Compound & System & Method & Remark & Result \\
\hline
amorphous InGaZnO4 & O atom (bonded to 2 In, 1 Ga and 1 Zn; 2.73 Å from the defect) at interstitial H (charge -1; as H on metal; nearest metals Zn at 1.7 Å, In at 1.8 Å, Zn at 2.8 Å, In at 2.8 Å and Ga at 2.9 Å) & LAK on r²SCAN geometries & such values missed their lab check; a learned potential made the glass; usually not the lowest form at this charge & oxygen-17 quadrupolar coupling C_Q -1.68 MHz \\
In-Ga-Zn oxide (amorphous, 1:3:2 metal atomic ratio) & O atom (bonded to 1 In, 1 Ga and 1 Zn; 2.98 Å from the defect) at an O vacancy (charge +2; the missing O was bonded to 3 Ga; nearest metals Ga at 2.3 Å, Ga at 2.6 Å, Ga at 2.8 Å, Ga at 2.8 Å and Zn at 2.9 Å) & r²SCAN & such values missed their lab check; a learned potential made the glass & oxygen-17 quadrupolar coupling C_Q 5.37 MHz; EFG tensor asymmetry 0.62 \\
In-Ga-Zn oxide (amorphous, 3:1:2 metal atomic ratio) & O atom (bonded to 2 In and 2 Zn; 3.15 Å from the defect) at interstitial H (charge -1; as H on metal; nearest metals Zn at 1.7 Å, Zn at 1.7 Å, In at 3.0 Å, In at 3.2 Å and Ga at 3.3 Å) & LAK on r²SCAN geometries & such values missed their lab check; a learned potential made the glass; the structure isn't a minimum in HSE06; usually not the lowest form at this charge; includes a lasting rearrangement of the glass & oxygen-17 quadrupolar coupling C_Q -1.94 MHz \\
Ga$_{2}$O$_{3}$ in the amorphous state & O atom (bonded to 4 Ga at 1.85 to 2.15 Å), quenched, defect-free, sample ID 2 & LAK on r²SCAN geometries & such values missed their lab check; a learned potential made the glass & oxygen-17 quadrupolar coupling C_Q -1.71 MHz \\
amorphous indium-zinc oxide (1:1 In:Zn) & O atom (bonded to 2 In and 2 Zn at 1.97 to 2.23 Å), quenched, defect-free, sample ID 3 & r²SCAN & such values missed their lab check; a learned potential made the glass & oxygen-17 quadrupolar coupling C_Q -1.83 MHz; EFG tensor asymmetry 0.25 \\
In-Ga-Zn oxide (amorphous, 4:2:3 metal atomic ratio) & O atom (bonded to 3 In and 1 Ga; 3.48 Å from the defect) at an O vacancy (charge +2; the missing O was bonded to 3 In; nearest metals In at 2.3 Å, In at 2.4 Å, In at 2.7 Å, Ga at 3.0 Å and Zn at 3.1 Å) & LAK on r²SCAN geometries & such values missed their lab check; a learned potential made the glass; includes a lasting rearrangement of the glass; the sign means little, as η is near 1 & oxygen-17 quadrupolar coupling C_Q 2.00 MHz \\
amorphous indium-gallium oxide (1:2 In:Ga) & O atom (bonded to 3 Ga; 3.03 Å from the defect) at an O vacancy (charge 0; the missing O was bonded to 1 In and 2 Ga; nearest metals Ga at 1.6 Å, Ga at 1.7 Å, In at 2.2 Å, In at 3.3 Å and Ga at 3.5 Å) & r²SCAN & such values missed their lab check; a learned potential made the glass & oxygen-17 quadrupolar coupling C_Q 5.92 MHz; EFG tensor asymmetry 0.43 \\
In-Ga-Zn oxide (amorphous, 1:1:2 metal atomic ratio) & O atom (bonded to 1 In, 1 Ga and 1 Zn at 1.82 to 2.10 Å), quenched, defect-free, sample ID 2 & HSE06 on r²SCAN geometries & such values missed their lab check; a learned potential made the glass & oxygen-17 quadrupolar coupling C_Q 4.90 MHz \\
In-Ga-Zn oxide (amorphous, 2:1:1 metal atomic ratio) & O atom (bonded to 2 In and 1 Ga; 3.63 Å from the defect) at an O vacancy holding one H (charge -1; as H on metal; the missing O was bonded to 1 In, 1 Ga and 1 Zn; nearest metals In at 2.2 Å, In at 2.6 Å, Ga at 3.3 Å, Zn at 3.6 Å and Ga at 3.8 Å) & r²SCAN & such values missed their lab check; a learned potential made the glass; it may ionize in a larger cell; metals trap two of the electrons, and in HSE06 such forms are almost never as stable as charge +1; includes a lasting rearrangement of the glass & oxygen-17 quadrupolar coupling C_Q 4.30 MHz; EFG tensor asymmetry 0.35 \\
In-Ga-Zn oxide (amorphous, 2:2:1 metal atomic ratio) & O atom (bonded to 3 In at 2.04 to 2.14 Å), quenched, defect-free, sample ID 8 & r²SCAN with semicore states & such values missed their lab check; a learned potential made the glass & oxygen-17 quadrupolar coupling C_Q 5.03 MHz \\
In-Ga-Zn oxide (amorphous, 3:1:1 metal atomic ratio) & O atom (bonded to 4 In; 2.91 Å from the defect) at an O vacancy holding one H (charge +1; as H on metal; the missing O was bonded to 3 In; nearest metals In at 2.1 Å, In at 2.1 Å, In at 2.1 Å, Ga at 3.5 Å and In at 3.8 Å) & HSE06 on r²SCAN geometries & such values missed their lab check; a learned potential made the glass & oxygen-17 quadrupolar coupling C_Q -1.49 MHz \\
amorphous indium-zinc oxide (2:1 In:Zn) & O atom (bonded to 4 In; 2.46 Å from the defect) at an O vacancy holding two H (charge +2; as one H on metal and a hydroxyl; the missing O was bonded to 4 In; nearest metals In at 2.1 Å, In at 2.2 Å, In at 2.7 Å, In at 3.1 Å and In at 3.5 Å) & r²SCAN & such values missed their lab check; a learned potential made the glass & oxygen-17 quadrupolar coupling C_Q -1.95 MHz; EFG tensor asymmetry 0.80 \\
amorphous indium-zinc oxide (1:3 In:Zn) & O atom (bonded to 1 In and 3 Zn; 2.75 Å from the defect) at an O vacancy holding one H (charge +1; as H on metal; the missing O was bonded to 1 In and 3 Zn; nearest metals In at 1.9 Å, Zn at 2.0 Å, Zn at 2.0 Å, Zn at 2.3 Å and Zn at 3.4 Å) & r²SCAN & such values missed their lab check; a learned potential made the glass; includes a lasting rearrangement of the glass & oxygen-17 quadrupolar coupling C_Q 4.13 MHz; EFG tensor asymmetry 0.78 \\
In-Ga-Zn oxide (amorphous, 5:1:6 metal atomic ratio) & O atom (bonded to 1 In and 3 Zn; 2.70 Å from the defect) at interstitial H (charge -1; as a hydroxyl; nearest metals Zn at 2.4 Å, Zn at 2.5 Å, In at 2.6 Å, In at 2.6 Å and In at 3.1 Å) & r²SCAN & such values missed their lab check; a learned potential made the glass; it may ionize in a larger cell; metals trap two of the electrons, and in HSE06 such forms are almost never as stable as charge +1; includes a lasting rearrangement of the glass & oxygen-17 quadrupolar coupling C_Q -1.85 MHz; EFG tensor asymmetry 0.08 \\
amorphous In-Ga-Zn oxide (In:Ga:Zn = 5:1:3) & O atom (bonded to 3 In and 1 Zn; to 3 In without the defect; 3.92 Å from the defect) at an O vacancy (charge 0; the missing O was bonded to 2 In, 1 Ga and 1 Zn; nearest metals Ga at 1.8 Å, In at 2.1 Å, In at 2.1 Å, Zn at 2.5 Å and Ga at 3.5 Å) & r²SCAN & such values missed their lab check; a learned potential made the glass & oxygen-17 quadrupolar coupling C_Q -2.50 MHz; EFG tensor asymmetry 0.86 \\
amorphous gallium-zinc oxide (1:2 Ga:Zn) & O atom (bonded to 1 Ga and 3 Zn; 3.92 Å from the defect) at interstitial H (charge -1; as H on metal; nearest metals Zn at 1.7 Å, Zn at 1.7 Å, Zn at 2.8 Å, Ga at 2.8 Å and Zn at 3.1 Å) & LAK on r²SCAN geometries & such values missed their lab check; a learned potential made the glass; usually not the lowest form at this charge; the sign means little, as η is near 1 & oxygen-17 quadrupolar coupling C_Q -2.22 MHz \\